DFT results

InGaAsSb (space group P4mm), (110) surface, 16.1 Å film
functional: DFT (PBEsol)
N(E) within ~0.2 eV of EF: 0.287 states/eV per atom

Zr2NbBi (space group P4/mmm)
functional: AM05
N(E) within ~0.2 eV of EF: 0.666 states/eV per atom
mean Fermi speed: 4.064 10⁵ m/s

Ba₄CaZn intermetallic (space group P4/mmm), (101) slab, 8.0 Å slab
functional: DFT (PBEsol)
N(E) within ~0.2 eV of EF: 1.926 states/eV per atom

PtAl4Ge, (101) film, about 14 Å thick (on the ordered crystal's own axes), with Ga for the outermost Al
functional: hybrid DFT (HSE06)
N(E) within ~0.2 eV of EF: 0.223 states/eV per atom

HfZr₂Cu intermetallic (space group P4/mmm), (110) slab, 6.7 Å slab
functional: r2SCAN+D3(BJ)-ATM+SOC
N(E) within ~0.2 eV of EF: 1.355 states/eV per atom

TiV₂Ir intermetallic (space group F4̄3m)
functional: TM
N(E) within ~0.2 eV of EF: 0.772 states/eV per atom
mean Fermi speed: 3.569 10⁵ m/s

BaPtGa₂ intermetallic (space group R3̄m)
functional: HISS+SOC
N(E) within ~0.2 eV of EF: 0.629 states/eV per atom
mean Fermi speed: 5.140 10⁵ m/s

(010) InBi₂SbTe₆ surface (space group Imm2), 12.7 Å slab
functional: BEEF-vdW
N(E) within ~0.2 eV of EF: 0.513 states/eV per atom

TiAu₃Zn₂ intermetallic (space group P4/mmm), (110) slab, 10.8 Å slab
functional: WC
N(E) within ~0.2 eV of EF: 0.552 states/eV per atom
max. atomic spin moment ms: 1.187 μB

Ca₃Ga₄Si₂ (calcium gallium silicide) (space group C2/m), (110) slab, 7.8 Å slab
functional: DFT (PBEsol)
N(E) within ~0.2 eV of EF: 0.519 states/eV per atom

WAgCu intermetallic, thin film exposing the (100) face, ~11 Å thick, outermost Ag replaced by Au
functional: AM05
N(E) within ~0.2 eV of EF: 0.615 states/eV per atom

Ba₃IrO₆ (barium iridium oxide) (space group C2/m), (010) slab, 9.0 Å slab
functional: DFT (PBEsol)
remark: not the ground state; doubtful: the cell isn't fully relaxed
N(E) within ~0.2 eV of EF: 0.313 states/eV per atom
near-EF spin polarization: 87.45 %
max. atomic spin moment ms: 0.943 μB